DFT results

Crystal & Symmetry & Method & Result \\
\hline
SrAu6In2Al2 & C2/m & r²SCAN & number of electrons in occupied 5d states per Au atom 9.7; occupied Au 5d band centre relative to EF -4.93 eV; number of electrons in occupied 5s states per In atom 1.4; occupied In 5s band centre relative to EF -5.61 eV; number of electrons in occupied 5p states per In atom 2.3; occupied In 5p band centre relative to EF -3.75 eV \\
hexagonal Mg₆In₂Ga & #189 & r²SCAN & number of electrons in occupied 5s states per In atom 1.6; occupied In 5s band centre relative to EF -5.73 eV; number of electrons in occupied 5p states per In atom 3.5; occupied In 5p band centre relative to EF -2.46 eV; number of electrons in occupied 4s states per Ga atom 1.6; occupied Ga 4s band centre relative to EF -6.50 eV \\
RbNi4As3 & P4/mmm & r²SCAN & number of electrons in occupied 4p states per Rb atom 6.0; occupied Rb 4p band centre relative to EF -12.19 eV; number of electrons in occupied 3d states per Ni atom 8.8; occupied Ni 3d band centre relative to EF -2.24 eV; number of electrons in occupied 4s states per As atom 1.7; occupied As 4s band centre relative to EF -11.69 eV \\
BaAcGaS4 & P21/m & r2SCAN+rVV10 & number of electrons in occupied 5p states per Ba atom 6.0; normalized first moment of the occupied Ba 5p projected density of states about the VBM -12.48 eV; number of electrons in occupied 4s states per Ga atom 0.9; normalized first moment of the occupied Ga 4s projected density of states about the VBM -7.93 eV; number of electrons in occupied 4p states per Ga atom 1.8; number of electrons in occupied 6d states per Ac atom 1.7 \\
monoclinic Ca₂MnVO₆ & #11 & r2SCAN+U & number of electrons in occupied 3d states per Mn atom 4.9; normalized first moment of the occupied Mn 3d projected density of states about the VBM -3.71 eV; number of electrons in occupied 3d states per V atom 2.8; normalized first moment of the occupied V 3d projected density of states about the VBM -4.55 eV; number of electrons in occupied 2p states per O atom 5.1; normalized first moment of the occupied O 2p projected density of states about the VBM -3.16 eV \\
YCrOSe2 & C2/m & r²SCAN & number of electrons in occupied 4d states per Y atom 1.3; occupied Y 4d band centre relative to EF -4.48 eV; number of electrons in occupied 3d states per Cr atom 4.5; occupied Cr 3d band centre relative to EF -2.99 eV; number of electrons in occupied 2p states per O atom 4.9; occupied O 2p band centre relative to EF -4.99 eV \\
monoclinic RbLiInF₅ & #15 & r²SCAN & number of electrons in occupied 2p states per F atom 5.7; normalized first moment of the occupied F 2p projected density of states about the VBM -0.93 eV \\
monoclinic Ni₄CuSi & #12 & r²SCAN & number of electrons in occupied 3d states per Ni atom 8.9; occupied Ni 3d band centre relative to EF -1.93 eV; number of electrons in occupied 3d states per Cu atom 9.7; occupied Cu 3d band centre relative to EF -3.02 eV; number of electrons in occupied 3p states per Si atom 3.1; occupied Si 3p band centre relative to EF -5.33 eV \\
tetragonal LuAu₄ & #87 & r²SCAN & number of electrons in occupied 5d states per Lu atom 2.4; occupied Lu 5d band centre relative to EF -3.49 eV; number of electrons in occupied 4f states per Lu atom 14; occupied Lu 4f band centre relative to EF -5.05 eV; number of electrons in occupied 5d states per Au atom 9.7; occupied Au 5d band centre relative to EF -4.70 eV \\
trigonal CeCrSbO₆ & #163 & r2SCAN+U & number of electrons in occupied 5d states per Ce atom 1.3; normalized first moment of the occupied Ce 5d projected density of states about the VBM -3.82 eV; number of electrons in occupied 4f states per Ce atom 0.8; normalized first moment of the occupied Ce 4f projected density of states about the VBM -2.11 eV; number of electrons in occupied 3d states per Cr atom 4.0; normalized first moment of the occupied Cr 3d projected density of states about the VBM -1.99 eV \\
orthorhombic ordered GeTe₀.₂₅Se₀.₇₅ & #31 & r2SCAN+rVV10 & number of electrons in occupied 4s states per Ge atom 1.9; normalized first moment of the occupied Ge 4s projected density of states about the VBM -7.25 eV; number of electrons in occupied 4p states per Ge atom 2.0; number of electrons in occupied 5s states per Te atom 1.7; normalized first moment of the occupied Te 5s projected density of states about the VBM -11.53 eV; number of electrons in occupied 5p states per Te atom 4.1 \\
tetragonal ScZr₂Al₂ & #127 & r²SCAN & number of electrons in occupied 3d states per Sc atom 1.6; occupied Sc 3d band centre relative to EF -0.94 eV; number of electrons in occupied 4d states per Zr atom 3.2; occupied Zr 4d band centre relative to EF -1.36 eV; number of electrons in occupied 3p states per Al atom 2.4; occupied Al 3p band centre relative to EF -2.05 eV \\
tetragonal Tl₃UF₈ & #139 & r2SCAN+U & number of electrons in occupied 6s states per Tl atom 1.9; normalized first moment of the occupied Tl 6s projected density of states about the VBM -2.49 eV; number of electrons in occupied 6p states per Tl atom 0.4; normalized first moment of the occupied Tl 6p projected density of states about the VBM -4.01 eV; number of electrons in occupied 6d states per U atom 1.3; normalized first moment of the occupied U 6d projected density of states about the VBM -4.94 eV \\
tetragonal LaCo₂GeB & #107 & r²SCAN & number of electrons in occupied 4s states per Ge atom 1.4; occupied Ge 4s band centre relative to EF -9.16 eV; number of electrons in occupied 4p states per Ge atom 2.9; occupied Ge 4p band centre relative to EF -3.22 eV; number of electrons in occupied 2p states per B atom 2.5; occupied B 2p band centre relative to EF -3.28 eV \\
cubic Rb₄Cd₃SnBr₁₂ & #229 & r2SCAN+rVV10 & number of electrons in occupied 4p states per Rb atom 6.0; normalized first moment of the occupied Rb 4p projected density of states about the VBM -10.92 eV; number of electrons in occupied 4d states per Cd atom 10; normalized first moment of the occupied Cd 4d projected density of states about the VBM -8.55 eV; number of electrons in occupied 5s states per Sn atom 1.9; normalized first moment of the occupied Sn 5s projected density of states about the VBM -5.34 eV \\
triclinic C₁₁H₁₉N₃O₃ & #1 & r2SCAN+rVV10 & number of electrons in occupied 2p states per C atom 2.7; normalized first moment of the occupied C 2p projected density of states about the VBM -4.78 eV; number of electrons in occupied 1s states per H atom 0.7; normalized first moment of the occupied H 1s projected density of states about the VBM -5.08 eV; number of electrons in occupied 2p states per O atom 4.7; normalized first moment of the occupied O 2p projected density of states about the VBM -2.88 eV \\
orthorhombic ZrRh₆Ga₅ & #65 & r²SCAN & number of electrons in occupied 4p states per Ga atom 2.1; occupied Ga 4p band centre relative to EF -4.48 eV \\
hexagonal LaRh₆Ge₃As & #187 & r²SCAN & number of electrons in occupied 4p states per As atom 3.3; occupied As 4p band centre relative to EF -5.64 eV \\
rhombohedral Rb₁₂KO₇ & #148 & r2SCAN+rVV10 & number of electrons in occupied 4p states per Rb atom 6.0; occupied Rb 4p band centre relative to EF -11.06 eV; number of electrons in occupied 3p states per K atom 6.0; occupied K 3p band centre relative to EF -13.50 eV; number of electrons in occupied 2p states per O atom 5.3; occupied O 2p band centre relative to EF -0.62 eV \\
tetragonal CuMgNiF₆ & #102 & r2SCAN+U & number of electrons in occupied 3d states per Cu atom 9.1; normalized first moment of the occupied Cu 3d projected density of states about the VBM -3.09 eV; number of electrons in occupied 3d states per Ni atom 8.1; normalized first moment of the occupied Ni 3d projected density of states about the VBM -1.82 eV; number of electrons in occupied 2p states per F atom 5.8; normalized first moment of the occupied F 2p projected density of states about the VBM -3.32 eV \\
tetragonal CuHg₂GaTe₄ & #82 & r2SCAN+rVV10 & number of electrons in occupied 3d states per Cu atom 9.8; normalized first moment of the occupied Cu 3d projected density of states about the VBM -2.28 eV; number of electrons in occupied 5d states per Hg atom 10; normalized first moment of the occupied Hg 5d projected density of states about the VBM -7.29 eV; number of electrons in occupied 4s states per Ga atom 1.2; normalized first moment of the occupied Ga 4s projected density of states about the VBM -7.55 eV \\
orthorhombic Rb₂CoPd₂S₄ & #69 & r2SCAN+rVV10 & number of electrons in occupied 4p states per Rb atom 6.0; normalized first moment of the occupied Rb 4p projected density of states about the VBM -11.59 eV; number of electrons in occupied 3d states per Co atom 7.7; normalized first moment of the occupied Co 3d projected density of states about the VBM -1.91 eV; number of electrons in occupied 4d states per Pd atom 8.9; normalized first moment of the occupied Pd 4d projected density of states about the VBM -3.21 eV \\
orthorhombic Mn₂FeB₂ & #65 & r²SCAN & number of electrons in occupied 3d states per Mn atom 5.8; occupied Mn 3d band centre relative to EF -2.36 eV; number of electrons in occupied 3d states per Fe atom 6.7; occupied Fe 3d band centre relative to EF -2.48 eV; number of electrons in occupied 2p states per B atom 2.7; occupied B 2p band centre relative to EF -5.26 eV \\
cubic Ba₂BiScO₆ & #225 & r²SCAN & number of electrons in occupied 5p states per Ba atom 5.9; normalized first moment of the occupied Ba 5p projected density of states about the VBM -10.44 eV; number of electrons in occupied 6s states per Bi atom 0.9; normalized first moment of the occupied Bi 6s projected density of states about the VBM -8.48 eV; number of electrons in occupied 6p states per Bi atom 1.1; normalized first moment of the occupied Bi 6p projected density of states about the VBM -3.85 eV \\